Simulation summary

Ga4TeSe2S in R3m, Cl substituting for S, 1 in 4 | PBE+D3(BJ) | a: 3.847 Å | unit-cell edge length c: 47.40 Å | average distance from the impurity site to the 3 nearest atoms: 2.678 Å | change in cell volume per atom: 0.933 %
ZnMgO₂ in I4₁/amd, No. 141, neutral O monovacancy, 32-atom host supercell, chemical potentials taken from the elemental phases | SevenNet-0 (machine-learned potential) | formation enthalpy: 5.59 eV
β-tin telluride (001) surface, 18.9 Å thick film | HSE03 (remark: doubtful: the step to a band edge, which was taken from another method's bands, may not hold here) | E_vac − E_VBM: 4.07 eV
Ge7Si in P3m1, Mn substituting for Si, 1 in 4 | DFT-PBEsol (remark: doubtful: the moment doesn't fit the electron count, so bands are partly filled on this k-mesh) | total spin moment per cell: 3.223 μ_B | largest local magnetic moment (spin contribution): 3.119 μ_B
rock salt zinc oxide (001) surface, 8.5 Å thick film | PBEsol+D3(BJ) | E_surf: 1.48 J m⁻²
1T-hafnium diselenide in P-3m1, No. 164, 2D form, 4 ML | HSE06@PBE | electron affinity (EA): 4.73 eV
Ga₂Zr (010) surface in Cmmm, No. 65, 19.5 Å thick film | DFT (LDA) (remark: doubtful: it includes the strain energy of another functional's geometry) | E_surf: 1.48 J m⁻²
NbTa₃C₃ in R3m, No. 160 | PET-OMat-S (machine-learned potential) | Voigt–Reuss–Hill shear modulus: 104.4 GPa | VRH-averaged elastic modulus E: 276.2 GPa | stiffness matrix element C11: 452.4 GPa | stiffness matrix element C12: 147.4 GPa | stiffness matrix element C13: 177.4 GPa | stiffness matrix element C33: 436.6 GPa
Ga2PSb in P3m1, (11-20) surface, 8.1 Å film | SevenNet-0 (machine-learned potential) | E_surf: 0.36 J m⁻²
δ-Al₃Pd₂, neutral O interstitial, cell size N_atoms = 30 | DFT-PBEsol | density of states within about 0.4 eV of the Fermi energy: 0.235 states/eV per atom
potassium peroxide in P-62m, No. 189, substitutional N on the O site (site 1 of 2), 1-in-18 replacement | DFT-PBE | calculated largest energy gap near the Fermi level: 0.810 eV | calculated energy gap between occupied and unoccupied states: 0.000 eV
In₃ScO₆ in R3, No. 146 | MACE-MPA-0+D3(BJ) (machine-learned potential) | stiffness matrix element C44: 66.30 GPa | max. Γ phonon freq. (computed cell): 600.4 1/cm | ν_VRH: 0.321 | isotropic aggregate VP: 6.291 km s⁻¹ | polycrystalline transverse sound velocity: 3.230 km s⁻¹ | θD from elastic constants: 461.6 K
Ti₂HfN₃ (110) surface in I4/mmm, No. 139, 4.3 Å thick film | MACE-MPA-0 (machine-learned potential) | E_surf: 1.40 J m⁻²
Pb4S2SeTe in C2/m, (100) surface, 14.1 Å film | DFT (r2SCAN) | electron affinity (EA): 4.09 eV
ThRhSi3 in I4mm, neutral Th interstitial, 25-atom cell, from the pure elements | DFT (r2SCAN) | formation enthalpy: 7.12 eV
PbAl2O4 in Ama2 | DFT-PBEsol | ΔEf: -2.54 eV atom⁻¹